First-principles data

* free pair of neutral argon and copper atoms, lowest-energy spin-unrestricted solution found: scalar-relativistic r2SCAN ⟨S**2⟩ at r = 1.8 Å 0.75, ⟨S**2⟩ at r = 2 Å 0.75, ⟨S**2⟩ at r = 2.2 Å 0.75, ⟨S**2⟩ at r = 2.4 Å 0.75, ⟨S**2⟩ at r = 2.6 Å 0.75, ⟨S**2⟩ at r = 2.8 Å 0.75
* aluminum (space group Fm-3m), Pd_Al at the (111) CTB: PBEsol on rescaled r2SCAN geometries (VASP) (remark: not checked against measurements) segregation energy at the site closest to the fault plane (negative = bound) 0.017 eV, E_seg at the most stable site near the fault, negative for binding -0.021 eV
* pristine TiN (100) facet, surface Ti atom (bonded to 5 N, and to N of the adsorbate; 0.2 Å below the adsorbate-free surface's top heavy atom) beside reacted trisilylamine (rearranged), 0.86 nm⁻² coverage: PBEsol ΔSCF on r2SCAN+rVV10 geometries (remark: its lab check passed, but had no case like this; other products may be lower) Ti 2p3/2 relative binding energy (substrate line set to zero) -0.14 eV
* the gas-phase reaction Rh(acac)(C2H4)2 → Rh(acac)(C2H4) + C2H4, acac: acetylacetonato: ωB97M-V//PBE0-D3(BJ) (remark: not checked against measurements) bond dissociation enthalpy at 298 K 163.0 kJ mol⁻¹, ΔG (298 K, 1 bar) 109 kJ mol⁻¹, ΔG (500 K, 1 bar) 72 kJ mol⁻¹, ΔG (700 K, 1 bar) 36 kJ mol⁻¹
* bulk solid phase of ScF3 (space group Pm-3m), etch reaction ScF3(s) + HCOOH(g) → ScF2(HCOO)(g) + HF(g): ωB97M-V//r2SCAN+rVV10 (remark: only r2SCAN+rVV10 has a lab check's verdict) energy change of the overall reaction per etched atom 3.41 eV
* splitting of cyclo[C(CH2CH3)(SiI2)CHCHCHCH] into cyclo[C(CH2CH3)(SiI)CHCHCHCH] and atomic iodine on silicon-terminated IrSi(011) (all species adsorbed, axes b < a < c): r2SCAN+rVV10//rev-vdW-DF2 (remark: not checked against measurements) energy change of the surface reaction, each species adsorbed on its own -0.07 eV
* indium gallium oxide (amorphous, 2 In per 1 Ga), H atom (neighbours In at 1.81 Å (which has 6 O), In at 2.20 Å (5 O); nearest O at 2.55 and 2.55 Å) at interstitial H (charge -1; as H on metal; nearest metals In at 1.8 Å, In at 2.2 Å, In at 2.5 Å, In at 3.0 Å and In at 3.2 Å): HSE06 on r2SCAN geometries (remark: such values missed their lab check, which had only other elements; a learned potential made the glass; usually not the lowest form at this charge; includes a lasting rearrangement of the glass) ²H C_Q 0.047 MHz, asymmetry parameter η of the electric field gradient tensor 0.42
* gas-phase reaction cyclo[C(CH3)(SiH3)CHCHCHCH] → cyclo[C(CH2)CHCHCHCH] + SiH4: transition-state theory on PBE0-D3(BJ) with Lindemann falloff (remark: the same calculation in ωB97M-V missed its lab check on main-group rates) log10(k/s⁻¹) at 300 °C and 100 Pa N2 -12.6
* step H2O* + Br* → HBr* + OH* on the Si-terminated (112) facet of the tetragonal phase of MoSi2: harmonic transition-state theory on RPBE//rev-vdW-DF2 log10 of the site-normalized backward rate constant in s⁻¹ at unit coverages, 300 °C 11.5
* hafnium silicate (space group I41/amd), missing hafnium atom (V_Hf), lowest formation energy configuration for each q: HSE06 (remark: a doubtful state; an unsure charge correction; not checked against measurements) trace of the relaxation volume tensor for q = -4, E_F at the VBM 14.1 Å^3, ΔV_rel (q = -4, E_F = E_C) -1.7 Å^3
* gas-phase dissociative ionization e⁻ + AsH2Me → AsHMe + H⁺ + 2 e⁻: PBE0-D3(BJ)//ωB97X-D3(BJ) (remark: not checked against measurements) thermochemical onset at 0 K 16.63 eV
* reaction Ta(HN(CH3)2)(N(CH3)2)(NH)* → Ta(N(CH3)2)(NH)* + HN(CH3)2* on N-terminated ε-TaN(10-11): rev-vdW-DF2 (remark: this method puts whole depositions too far uphill) energy change of the surface reaction, each species adsorbed on its own -0.27 eV
* wurtzite ZnS doped with 16.7% Ca on the cation sites, zero pressure, one Zn40Ca8S48 SQS, single-domain state: PBEsol (remark: not checked against measurements; uncertain, as one strain is very soft; functionals disagree widely) piezoelectric charge coefficient (d33) 16.3 pm/V
* hydroxylated α-cristobalite SiO2(101) (4.9 OH/nm², single silanols), etch step (*CH2)SiF2(CH3) + HF(g) → *CH3 + SiF3(CH3)(g) (HF breaking the last Si-C back bond), 1.63 nm² surface cell: r2SCAN+rVV10 slab HOMO energy vs. vacuum before the reaction step -8.06 eV, vacuum-referenced lowest unoccupied eigenvalue of the slab prior to the step -1.51 eV, Δμ_z per cell (TS − initial surface, z pointing out of the surface) -0.23 e Å, Hirshfeld charge of the reacting C in the TS -0.21 e
* monoclinic hafnia (space group P21/c), tin-vacancy pair (Sn_Hf–V_O), 3-fold Hf-coordinated O site, mean distance 2.08 Å, total magnetic moment 1 μB for q = +1 and 0 μB for q = 0: r2SCAN (remark: one charge is never the lowest (negative U); such barriers missed their lab check, and real ones can be far lower) height of the crossing point above the initial-state minimum in the configuration coordinate diagram, electron capture at q = +1 0.51 eV, Marcus barrier for electron capture in charge state +1 0.33 eV
* C_N substitutional defect in the TiN(001)/m-HfO2(010)/TiN(001) heterostructure, electrode termination layer at interface 1, number of Ti neighbours = 5, sheet density 9.4×10¹³/cm²: r2SCAN (remark: one site in one model; only its sign was checked against measurements) electron barrier shift (positive for an increase in effective work function) 0.01 eV
* reaction Ni(CH2CHCH2)Cp(g) + Si2H6(g) → NiSi2(s) + CpH(g) + CH3CHCH2(g) + 2 H2(g): rev-vdW-DF2 (remark: this method missed its lab check, putting depositions too far uphill) electronic reaction energy ΔE_r -2.52 eV, reaction Gibbs energy at 200 °C with all gaseous species at partial pressures of 1 bar -3.56 eV, reaction Gibbs energy at 300 °C with all gaseous species at partial pressures of 1 bar -3.78 eV, reaction Gibbs energy at 400 °C with all gaseous species at partial pressures of 1 bar -4.00 eV
* gallium zinc oxide (amorphous, 5 Ga per 1 Zn), O atom (bonded to 3 Ga and 1 Zn; to 2 Ga and 2 Zn without the defect; 2.46 Å from the defect) at interstitial H (charge -1; as H on metal; nearest metals Ga at 1.6 Å, Ga at 2.4 Å, Ga at 2.9 Å, Ga at 3.0 Å and Zn at 3.1 Å): LAK on r2SCAN geometries (remark: such values missed their lab check; a learned potential made the glass; usually not the lowest form at this charge) C_Q(¹⁷O) -4.04 MHz
* amorphous Al2O3 with 7.2×10¹⁴ OH/cm², bis(ethylbenzene)molybdenum adsorbed on a full inhibitor layer of acetylacetone (enol) (bound by Hacac + OH* → C5H7O2* + H2O; 3.6 per nm²), less one molecule per cell,, 1.11 nm² supercell: transition-state theory on r2SCAN+rVV10 (remark: not checked against measurements; crowded by its periodic images; one patch of a glass that a learned potential made; the slab has a lower form; with estimated vibrations) activation energy for molecular desorption from the Arrhenius equation at 250 °C 0.66 eV, log10(A_des / s⁻¹) for molecular desorption at 250 °C 18.4, common logarithm of k_des in s⁻¹ for the molecularly adsorbed species leaving intact at 150 °C 10.6, common logarithm of k_des in s⁻¹ for the molecularly adsorbed species leaving intact at 250 °C 12.1, common logarithm of k_des in s⁻¹ for the molecularly adsorbed species leaving intact at 350 °C 13.1
* Mo(110) (clean surface), N atom (in C2H6N; bonded to 2 C, and to 2 Mo of the surface) of the adsorbed product of the step SiMe3(NMe2) → SiMe3* + NMe2*, 0.89 nm⁻² coverage: PBEsol ΔSCF on r2SCAN+rVV10 geometries (remark: its lab check passed, but had no case like this; the product may have lower forms) N 1s XPS peak position on a Fermi-referenced binding-energy scale calibrated with one measured line 398.64 eV
* AlN, layered hexagonal, buckling suppressed by constraint, Sc dopant on 41.7% of cation sites, fully relaxed, single Al28Sc20N48 SQS: PBEsol unit-cell parameter a 3.469 Å, cell length c 4.293 Å
* reaction Si(OH)3-OAl(OH)2(H2O) + OH⁻ (aqueous Si–O cleavage, Al silicate cluster model), 3 extra explicit H2O, [etchant] = 1 M, associative pathway: ωB97M-V/SMD//B3LYP-D4 (remark: this method missed its lab check; the change with temperature is unreliable; the metal has fewer neighbors than in many solids, so may react far more easily than its film; the metal may hold too few waters; forms with a further bridge, which can be much lower, were left out) ΔG‡ at 80 °C (maximum rise in G from the reactants or any prior minimum) 114.8 kJ mol⁻¹, log10 k (Eyring, per bond, k in s⁻¹, 80 °C, 1 M etchant) -4.1
* Hf(NH2)Cl4* → HfCl4* + NH2* on Hf/N-terminated HfN(100): optB88-vdW//rev-vdW-DF2 (remark: the same calculation in rev-vdW-DF2 missed its lab check; the program warned about an electronic state) transition-state energy relative to the adsorbed reactant 1.07 eV
* elementary step IrF4* + * → IrF3* + F* on Ir(111): harmonic transition-state theory on r2SCAN+rVV10//rev-vdW-DF2 (remark: the same calculation in rev-vdW-DF2 missed its lab check on barriers) log10 k_fwd (s⁻¹) at 200 °C 9.5, log10 k_fwd (s⁻¹) at 300 °C 10.0, log10 k_fwd (s⁻¹) at 400 °C 10.4, log10 of the site-normalized backward rate constant in s⁻¹ at unit coverages, 300 °C 4.8
* interstitial metal atom, Y, in organosilicate low-k dielectric (SiCOH) with [CH3]/[Si] = 2/3, average of the lowest-energy sites of the cells: DD-PBE0 on r2SCAN geometries (remark: not checked against measurements; the glass is a bond-switching model) (+2/+1) double donor level above the valence band 4.14 eV, (+1/0) donor level above the valence band 7.43 eV
* unpassivated Rh(111) surface, reaction AlMe3 → AlMe2* + Me* (dissociative adsorption), 0.99 nm² surface cell: rev-vdW-DF2//r2SCAN+rVV10 (remark: r2SCAN+rVV10 missed its lab check on barriers; its electronic state is in doubt; r2SCAN+rVV10's magnetism here may be an artefact) energy barrier measured from the adsorbed state 0.00 eV, E_TS relative to separated reactants -2.19 eV, activation energy of the reverse reaction 0.04 eV
* amorphous Si3N4 with 4.3 NH2 and 4.3 NH per nm², H2 adsorbed on a full inhibitor layer of hexafluoroacetylacetone (enol) (bound by Hhfac + NH2* → C5HO2F6* + NH3; 1.7 per nm²), 1.16 nm² cell, gas at 10 Pa: transition-state theory on optB88-vdW//r2SCAN+rVV10 (remark: r2SCAN+rVV10 missed its lab check on layers' densities and losses; one patch of a glass that a learned potential made; the slab has a lower form) log10 θ_eq of the intact molecule at 250 °C, neglecting reactions -6.8
* gas-phase reaction Fe(CO)4(CNMe) → Fe(CO)3(CNMe) + CO, CNMe: methyl isocyanide: ωB97M(2)//PBE0-D3(BJ) (remark: this method missed its lab check; far from the other functionals; a ground state's spin is unsure) bond dissociation enthalpy at 298 K 263.4 kJ mol⁻¹
* organosilicate glass (SiCOH) with two methyl groups to three Si (modelled as Si27C18O45H54), reaction Si-CH3 + H2S → Si-SH + CH4 of one molecule with one Si-CH3 bond, at one 1.83 Å bond picked as typical, with the attacked Si bonded to 3 O and 1 C, and the leaving C to 3 H and 1 Si at angles of 109°, 110° and 113° to the bond: PBE0-D3(BJ) on r2SCAN+rVV10 geometries (remark: barely checked against measurements; the glass is a bond-switching model; other bonds change too; probably about 0.2 eV too low, to judge by coupled cluster on molecules) transition-state energy relative to the gas-phase molecule and pristine glass 2.24 eV, activation barrier ΔE‡ referenced to the molecule's most stable precursor state at the bond 2.66 eV
* the gas-phase dissociative electron attachment e⁻ + SnCl2I → SnClI + Cl⁻: CCSD(T)//ωB97X-D3(BJ) (remark: not checked against measurements) thermochemical onset at 0 K -1.59 eV
* gas-phase reaction GaH2(tBu) → GaH + isobutane: CCSD(T)//ωB97M-V (remark: not checked against measurements) Δ‡H at 298 K (one step) 216.4 kJ mol⁻¹
* amorphous phase of InGaZnO4 (3 K/ps quench), In atom (bonded to 6 O at 2.08 to 2.27 Å), defect-free, melt-quenched sample 7: HSE06 on r2SCAN geometries (remark: such values missed their lab check, which had only other elements; a learned potential made the glass; the sign means little, as η is near 1) ¹¹⁵In NMR quadrupolar coupling parameter C_Q -184 MHz